{"compound": "amorphous WO3 with 4.1 OH per nm² (a model of tungsten's native oxide) versus amorphous Si3N4 with 4.3 NH2 and 4.3 NH per nm²", "system": "initial uptake of MoF6 with no inhibitor, precursor at 10 Pa", "method": "transition-state theory on r2SCAN+rVV10 (no better than guessing on published processes)", "remark": "this method missed its lab check on sticking probabilities; first steps on ideal surfaces, not a film's selectivity; one patch of a glass that a learned potential made; the limits are for a further step that takes 1 s or no time; the slab has a lower form; this approach missed its lab check on selectivity; uptake on oxidised W may be too high", "lower bound of log10 of the oxidized-W-to-Si₃N₄ uptake-rate ratio at 250 °C": -7.3, "lower bound of log10 of the oxidized-W-to-Si₃N₄ uptake-rate ratio at 400 °C": -6.1, "lower bound of log10 of the oxidized-W-to-Si₃N₄ uptake-rate ratio at 550 °C": -4.8, "upper limit of log10 of the uptake rate on oxidized W over that on Si₃N₄ at 250 °C": 0.2, "upper limit of log10 of the uptake rate on oxidized W over that on Si₃N₄ at 400 °C": 1.0, "upper limit of log10 of the uptake rate on oxidized W over that on Si₃N₄ at 550 °C": 1.7}